Relaxed structures from a DFT study of Al on Si's site near the interface of SiO2 on the polar faces of Al0.25Ga0.75N

They can include metastable forms and reference structures, such as a clean host or a free molecule. Learned potentials proposed many of the starting structures, and made any amorphous part.

A periodic cell (Al41Ga118H12N150O146Si65, charge +1), relaxed in HSE06:
532
Lattice="11.0371 11.4701 0 -11.9201 11.4701 0 0.8757 -0.6175 24.9292" pbc="T T T"
H 3.699 14.131 -0.002
N -9.171 8.837 0.443
N -2.95 7.16 0.475
N -3.416 18.673 0.481
N -6.845 11.057 0.574
N -2.064 4.136 0.707
N 3.277 5.718 0.696
N 0.159 6.413 0.715
N -6.038 7.924 0.674
N 5.471 7.939 0.728
N 4.641 11.089 0.711
N -2.496 15.615 0.653
N -5.674 16.357 0.725
N 2.861 17.184 0.733
N -0.269 17.904 0.71
N 2.304 8.748 0.822
N -0.665 9.557 0.829
N -3.678 10.3 0.828
N 1.52 11.85 0.78
N -4.665 13.359 0.841
N 0.627 14.842 0.817
N 5.821 16.375 0.753
N -1.107 1.11 0.945
N 1.039 3.384 0.864
N 7.787 10.314 0.894
N -10.032 11.883 0.871
N -1.483 12.579 0.88
N 6.795 13.373 0.9
N -7.761 14.149 0.942
N -1.156 21.028 0.856
N 3.718 14.15 1.017
Ga -1.183 7.722 1.242
Ga -7.371 9.292 1.205
Ga -3.872 16.861 1.226
Ga -1.6 19.173 1.245
Ga -3.434 5.409 1.268
Ga -4.244 8.497 1.291
Ga 4.154 9.307 1.33
Al -10.413 10.059 1.287
Ga -5.11 11.54 1.332
Ga -8.162 12.303 1.314
Ga -0.743 16.146 1.324
Ga 1.489 18.499 1.272
Ga 2.815 3.943 1.423
Ga -0.341 4.65 1.413
Al 5.029 6.155 1.381
Ga 1.917 6.949 1.411
Ga 7.259 8.505 1.375
Al 1.076 10.08 1.357
Al -1.966 10.844 1.399
Ga 6.375 11.569 1.427
Ga 3.315 12.316 1.428
Al 0.216 13.088 1.408
Ga -2.859 13.836 1.357
Ga 8.577 13.841 1.441
Ga 2.367 15.439 1.444
Al 4.587 17.645 1.381
Al 0.594 1.631 1.477
Al 9.497 10.837 1.468
Ga -5.98 14.624 1.487
Ga 5.485 14.652 1.508
N -3.426 5.445 3.25
N -1.184 7.714 3.21
N -4.303 8.476 3.242
N -7.359 9.222 3.208
N -3.872 16.914 3.217
N -1.635 19.183 3.216
N 0.672 21.449 3.201
N 0.634 1.637 3.333
N -0.301 4.681 3.32
N 5.008 6.209 3.277
N 7.174 8.475 3.298
N 4.125 9.218 3.288
N 1.112 9.997 3.253
N -2.018 10.787 3.278
N 9.456 10.784 3.333
N -5.132 11.551 3.281
N -8.182 12.317 3.281
N 0.218 13.102 3.282
N -2.921 13.861 3.308
N -0.734 16.149 3.267
N 4.577 17.688 3.278
N 1.54 18.483 3.254
N 2.822 3.986 3.352
N 1.967 6.969 3.352
N 6.35 11.556 3.357
N 3.295 12.321 3.36
N 8.546 13.867 3.374
N -5.992 14.667 3.396
N 5.485 14.679 3.425
N 2.377 15.469 3.373
Ga 0.155 6.47 3.934
Ga -2.956 7.222 3.899
Al -6.042 7.987 3.861
Al 5.439 7.969 3.906
Al 2.386 8.748 3.925
Ga -0.693 9.503 3.875
Ga -3.803 10.27 3.897
Ga -6.889 11.013 3.909
Ga -9.956 11.789 3.883
Ga 1.513 11.804 3.927
Ga -1.571 12.586 3.9
Ga -4.684 13.333 3.947
Ga -7.776 14.112 3.943
Ga 0.6 14.895 3.937
Ga -2.513 15.665 3.902
Al -5.582 16.435 3.913
Al 5.889 16.449 3.93
Al 2.831 17.222 3.913
Ga -0.263 17.94 3.872
Ga -3.386 18.674 3.909
Al 1.956 20.226 3.881
Ga -1.121 20.961 3.875
Ga 1.05 3.421 3.966
Ga -2.088 4.2 3.956
Al 3.278 5.721 3.952
Ga 7.678 10.268 3.958
Ga 4.592 11.019 3.976
Ga 9.895 12.583 3.954
Ga 6.778 13.35 4
Ga 3.697 14.139 3.972
N 3.249 5.741 5.837
N -2.945 7.245 5.846
N -6.052 8.027 5.769
N 5.426 8.013 5.801
N 2.411 8.732 5.837
N -0.699 9.507 5.814
N -9.972 11.807 5.824
N -1.586 12.578 5.838
N -2.469 15.678 5.849
N -5.582 16.437 5.805
N 5.894 16.446 5.821
N 2.801 17.228 5.812
N -0.245 17.916 5.843
N 1.973 20.208 5.805
N -1.132 20.976 5.817
N 1.006 3.439 5.887
N -2.03 4.21 5.889
N 0.184 6.445 5.882
N -3.843 10.307 5.854
N 7.635 10.303 5.901
N -6.869 11.005 5.872
N 4.608 11.004 5.921
N 1.502 11.811 5.852
N 9.888 12.578 5.88
N -4.714 13.305 5.882
N 6.759 13.31 5.926
N -7.794 14.114 5.878
N 3.683 14.123 5.903
N 0.56 14.908 5.867
N -3.383 18.707 5.853
Al 1.937 6.971 6.438
Al -7.326 9.252 6.444
Ga -2.04 10.783 6.442
Ga -2.924 13.861 6.441
Al -0.729 16.161 6.445
Al 1.495 18.452 6.421
Ga 0.629 1.615 6.485
Ga 2.793 3.945 6.471
Al -0.289 4.687 6.476
Ga -3.393 5.466 6.528
Ga 5.028 6.233 6.519
Ga -1.175 7.746 6.478
Ga -4.296 8.509 6.491
Ga 7.189 8.496 6.513
Al 4.153 9.245 6.472
Ga 1.057 10.029 6.469
Ga 9.448 10.774 6.465
Al -5.143 11.554 6.469
Al 6.336 11.556 6.508
Ga -8.209 12.305 6.476
Ga 3.264 12.314 6.498
Ga 0.177 13.094 6.481
Ga 8.55 13.862 6.477
Ga -6.009 14.65 6.48
Ga 5.465 14.664 6.503
Ga 2.342 15.432 6.457
Ga -3.828 16.922 6.513
Ga 4.578 17.721 6.502
Ga -1.602 19.206 6.464
Ga 0.627 21.498 6.46
N 1.935 6.952 8.331
N -0.733 16.136 8.327
N 1.493 18.433 8.321
N 0.658 1.575 8.423
N 2.815 3.912 8.397
N -0.29 4.661 8.351
N -1.198 7.772 8.415
N -7.294 9.231 8.355
N 4.187 9.227 8.374
N -10.404 10.093 8.42
N 1.069 10.092 8.423
N -2.033 10.767 8.374
N 9.451 10.764 8.394
N -5.153 11.576 8.364
N 6.326 11.576 8.395
N -8.241 12.352 8.427
N 3.234 12.355 8.443
N 0.21 13.048 8.416
N -2.935 13.852 8.358
N 8.544 13.853 8.388
N -6.048 14.696 8.431
N 5.429 14.702 8.449
N 2.369 15.393 8.387
N -1.634 19.238 8.406
N -3.438 5.444 8.474
N -6.413 6.248 8.491
N 5.069 6.24 8.501
N -4.339 8.482 8.452
N 7.143 8.476 8.468
N -3.879 16.908 8.462
Ga 0.12 6.46 8.945
Ga 2.385 8.757 8.91
Al -7.796 14.142 8.938
Al 3.676 14.15 8.936
Ga -0.316 17.928 8.938
Ga 1.949 20.23 8.915
Ga 1.037 3.387 9.05
Ga -2.059 4.165 9.03
Ga 3.284 5.679 9.034
Ga -3.813 10.282 8.992
Ga 7.669 10.278 9.004
Ga -6.91 11.039 9.016
Ga 4.564 11.039 9.029
Ga -1.608 12.569 8.97
Ga 9.876 12.569 8.983
Ga -4.704 13.376 9.007
Ga 6.771 13.382 9.028
Ga 0.592 14.861 9.036
Ga -2.498 15.631 9.012
Ga 2.84 17.156 9.029
Ga -2.962 7.241 9.108
Al -6.05 8.009 9.146
Ga -0.698 9.54 9.084
Al -9.956 11.836 9.051
Al 1.514 11.837 9.051
Al -5.593 16.417 9.138
Al 5.881 16.427 9.141
Ga -3.396 18.702 9.102
Ga -1.131 21.003 9.084
Al 5.43 8.002 9.156
N 2.362 8.683 10.831
N -7.831 14.195 10.77
N 3.642 14.2 10.766
N 1.923 20.159 10.849
N -2.046 4.107 10.936
N 0.156 6.488 10.864
N -3.78 10.291 10.906
N 7.701 10.291 10.915
N -1.621 12.585 10.868
N 9.862 12.586 10.881
N -2.486 15.574 10.921
N -0.282 17.954 10.86
N 0.991 3.311 10.992
N 3.206 5.723 11.01
N -2.943 7.243 11.043
N -6.946 11.021 11
N 4.526 11.023 11.014
N -9.924 11.858 11
N 1.546 11.855 10.996
N -4.663 13.384 10.953
N 6.812 13.388 10.971
N 0.547 14.78 10.978
N 2.764 17.195 11.009
N -3.378 18.707 11.037
N -6.133 8.081 11.133
N 5.346 8.077 11.139
N -0.649 9.581 11.075
N -5.608 16.403 11.1
N 5.868 16.409 11.1
N -1.085 21.048 11.079
Al 1.878 6.953 11.161
Al 1.437 18.424 11.17
Ga -0.283 4.677 11.534
Ga -2.045 10.832 11.543
Ga 9.438 10.83 11.543
Ga -5.124 11.582 11.499
Ga 6.352 11.582 11.502
Ga -8.112 12.469 11.491
Ga 3.353 12.474 11.479
Al -2.898 13.838 11.538
Ga -0.725 16.141 11.525
Al 0.551 1.539 11.561
Ga 2.753 3.893 11.645
Al 3.937 9.329 11.636
Ga -10.295 10.049 11.574
Ga 1.181 10.042 11.581
Al 0.104 13.008 11.551
Al 8.58 13.839 11.551
Ga -6.095 14.549 11.565
Ga 5.376 14.558 11.567
Ga 2.306 15.363 11.64
Ga -3.322 5.41 11.664
Ga -1.146 7.74 11.738
Ga -4.26 8.542 11.672
Ga 7.224 8.537 11.668
Al -7.532 9.335 11.651
Ga -3.759 16.875 11.658
Ga -1.584 19.204 11.738
Ga 4.968 6.22 11.806
Ga 4.527 17.695 11.805
O -6.834 13.456 13.013
O 4.624 13.493 13.016
O -8.795 9.726 13.111
O 2.608 9.701 13.071
O 0.234 0.951 13.175
H 2.813 3.804 13.167
O -0.218 12.42 13.165
O -2.615 13.607 13.229
O 8.868 13.605 13.24
H 2.358 15.253 13.162
O -0.124 5.182 13.261
H -0.946 7.864 13.257
O -5.001 11.395 13.266
O 6.496 11.387 13.266
O -0.562 16.616 13.26
H -1.377 19.314 13.257
O -2.812 5.26 13.383
O -3.957 8.919 13.437
O 7.555 8.908 13.427
O -3.246 16.727 13.377
O 4.929 6.104 13.635
O 4.507 17.579 13.636
O -2.411 11.046 13.697
O 9.084 11.043 13.713
Si -1.635 12.554 13.938
Si 9.853 12.557 13.947
Si -3.993 10.412 14.013
Si 7.506 10.399 14.006
Si -1.425 5.262 14.194
Si -1.862 16.706 14.193
Si -6.725 13.747 14.623
Si 4.74 13.785 14.622
O 3.226 7.725 14.716
Si -8.498 9.295 14.703
Si 2.93 9.3 14.663
O 2.787 19.183 14.704
O 4.312 10.108 14.812
O -5.565 14.898 14.776
O 5.888 14.944 14.777
O -7.114 10.061 14.945
Si 4.101 6.379 14.99
Si 3.656 17.837 14.981
O -8.214 14.173 15.085
O 3.26 14.183 15.141
O -1.327 4.022 15.216
O -1.444 6.574 15.179
O -1.787 15.468 15.221
O 2.516 16.693 15.188
O -1.857 18.012 15.187
O 2.982 5.223 15.257
O -0.862 1.471 15.48
O 6.888 10.449 15.508
O -4.569 10.483 15.531
O -6.315 12.499 15.547
O 5.198 12.519 15.489
O -1.317 12.925 15.475
O 1.141 3.238 15.668
O 1.757 9.607 15.734
Si 5.348 10.94 15.734
O 0.684 14.695 15.677
Si 2.68 3.726 15.795
O -9.632 9.599 15.82
Si 2.212 15.224 15.796
O -3.785 5.615 15.903
Si -6.105 10.934 15.853
O -4.201 17.054 15.903
Si -0.424 2.965 15.996
Si -0.88 14.414 16.004
Si -4.829 15.542 16.078
Si 6.64 15.569 16.077
Si -2.592 6.69 16.29
Si -3.012 18.135 16.291
O -6.501 6.541 16.374
O 5.012 6.57 16.357
O -2.93 8.276 16.53
O 8.599 8.262 16.51
O -0.729 9.785 16.555
O -1.048 21.134 16.631
O -3.813 14.477 16.746
O 7.68 14.512 16.717
Si 0.784 9.408 17.039
O 4.846 10.605 17.213
O -6.022 15.728 17.159
O 5.466 15.726 17.185
Si 0.477 20.897 17.154
Si -2.124 9.444 17.328
Si 9.425 9.399 17.33
O 3.003 3.693 17.358
O -6.549 10.61 17.363
O 2.499 15.308 17.359
O -0.87 3.075 17.561
O 0.723 7.864 17.612
O 8.566 10.752 17.588
O -1.327 14.511 17.57
Si 5.529 5.74 17.686
O -2.073 6.199 17.745
O -3.035 10.746 17.661
Si 5.091 17.208 17.707
O -2.514 17.664 17.76
O 0.595 19.443 17.906
Si -2.427 2.985 18.051
Si -2.879 14.429 18.079
O 1.287 10.459 18.191
O -10.128 10.566 18.245
O -4.615 6.264 18.537
O 6.853 6.253 18.529
Si 3.034 4.579 18.686
O 1.691 5.495 18.738
O 4.307 5.585 18.723
Si 4.868 11.131 18.726
Si 2.596 16.086 18.744
O -1.641 8.973 18.808
O 8.425 13.071 18.835
O 3.895 17.062 18.778
O -2.102 20.404 18.837
Si -3.091 5.777 18.928
Si 1.235 7.04 18.938
Si -6.603 11.066 18.909
Si 7.97 11.537 18.896
O 4.022 12.51 18.873
O -3.069 13.062 18.896
Si -3.545 17.238 18.933
Si -3.535 11.531 19.005
O 1.307 17.043 18.952
O -2.917 4.168 19.06
O 6.393 11.469 19.062
O -7.537 12.39 19.068
O -3.366 15.63 19.068
O 2.567 7.871 19.269
O -5.106 11.496 19.27
Si 0.893 18.571 19.262
O 4.318 9.893 19.599
Si 1.188 10.99 19.743
O 3.225 3.441 19.814
O -7.102 9.778 19.781
Si -10.313 11.091 19.78
O 2.729 14.872 19.786
O 2.031 1.159 20.021
O 1.77 12.468 20.034
Si 3.158 13.328 19.985
O 2.142 19.279 19.999
Si -8.42 13.339 20.061
O 0.12 6.938 20.158
Si -1.568 9.871 20.162
Si 9.857 9.871 20.165
O 8.561 10.809 20.221
O -0.361 10.934 20.176
O 11.11 10.875 20.207
O -2.564 6.479 20.288
Si 3.184 8.96 20.276
O -2.889 10.774 20.287
O -3.054 17.944 20.302
O -0.391 18.445 20.274
Si -8.258 9.113 20.706
O 1.971 9.954 20.697
O -9.422 10.228 20.813
Si -1.261 7.136 20.99
Si -1.795 18.644 21.036
O -1.431 8.72 21.275
O 4.118 13.461 21.277
O -2.027 20.222 21.315
O 3.673 8.109 21.513
O -7.595 13.375 21.453
O -6.189 11.202 22.107
O -7.858 8.663 22.226
O 5.359 11.354 22.172
O -1.282 6.48 22.534
Si 4.898 12.845 22.532
Si -6.719 12.633 22.567
O -1.848 18.048 22.584
Al 3.848 8.431 23.148
O -5.318 8.624 23.149
O 2.784 4.991 23.163
O -0.485 15.835 23.245
O 0.051 4.091 23.254
O 5.313 4.18 23.26
O 1.232 11.859 23.319
O -5.513 13.4 23.339
O 6.182 13.531 23.264
O 4.902 15.649 23.259
O 1.107 18.8 23.262
O -1.369 1.859 23.447
O -2.62 4.207 23.427
O -4.063 6.227 23.379
O 5.708 8.723 23.372
O -1.5 13.368 23.355
O -3.144 15.452 23.353
O 2.313 16.181 23.363
O -4.514 17.718 23.387
O 1.493 0.861 23.537
O 4.812 6.636 23.509
O 3.382 10.08 23.511
Ga -5.45 10.365 23.506
O 4.255 18.074 23.546
Si 2.259 19.859 23.549
Si -2.481 6.69 23.642
O -2.737 8.279 23.559
O 8.427 8.348 23.608
O -1.124 10.281 23.636
O 10.254 10.293 23.637
O -3.699 10.87 23.551
O -9.47 9.871 23.682
Ga 5.886 10.555 23.671
O 7.673 10.897 23.655
O -7.85 12.183 23.713
O 3.688 12.639 23.677
Ga -4.914 15.15 23.703
Ga 6.616 15.285 23.72
Ga 0.755 17.059 23.679
Si -2.976 18.266 23.697
Si -1.282 3.402 23.835
Si 4.222 5.145 23.835
Ga 1.191 5.293 23.835
Si -5.307 7.226 23.827
Ga -0.492 11.966 23.821
Si -1.673 14.904 23.76
Ga -0.246 0.537 23.897
Si 6.258 7.29 23.909
Si 2.628 11.415 23.927
Si 3.764 16.549 23.862
Si -2.604 9.811 23.985
Si -9.222 11.422 24.044
Si 8.782 9.86 24.061
O 2.731 7.775 24.396
H 0.161 9.044 24.74
H -3.838 12.704 24.748
H 1.577 14.263 24.726
H 1.905 2.671 24.774
H 7.639 12.726 24.805
H -0.334 20.504 24.766
H -6.798 13.56 24.858
